Calculated properties

Mo2CrN3 in P-6m2 was studied in DFT (PBE) (remark: doubtful: it includes the strain energy of another functional's geometry), where its formation energy per atom equals -0.35 eV atom⁻¹.

Within vdW-DF-C09, Zr3Ru3V2Si in P-6 (remark: doubtful: it includes the strain energy of another functional's geometry) is found to have a formation energy per atom of -0.40 eV atom⁻¹.

Within PET-OMAD-S (machine-learned potential), Ti2NbTaAl8 in Cm is found to have a formation energy per atom of -0.37 eV atom⁻¹.

A nanosheet of TiOBr (titanium(III) oxybromide) in Pmmn (1-layer slab) was studied in SevenNet-l3i5 (machine-learned potential) (remark: doubtful: it includes the strain energy of another functional's geometry), where its formation energy per atom equals -2.20 eV atom⁻¹.

Within revPBE, NbMoAlC in P-6m2 (remark: doubtful: it includes the strain energy of another functional's geometry) is found to have a formation energy per atom of -0.40 eV atom⁻¹.

Within DFT (PBE), Fe3Co in Cmmm is found to have a formation energy per atom of -0.01 eV atom⁻¹.

In the lab, NbO2 (I41/a) shows a formation enthalpy of -795.91 kJ/mol (298 K). NbO2 (niobium(IV) oxide) in C2/m was studied in MACE-MPA-0 (machine-learned potential), where its formation energy per atom equals -2.58 eV atom⁻¹.

ordered Ta0.5Nb0.5Tc in Fm-3m was studied in DFT (r2SCAN) (remark: doubtful: it includes the strain energy of another functional's geometry), where its formation energy per atom equals -0.47 eV atom⁻¹.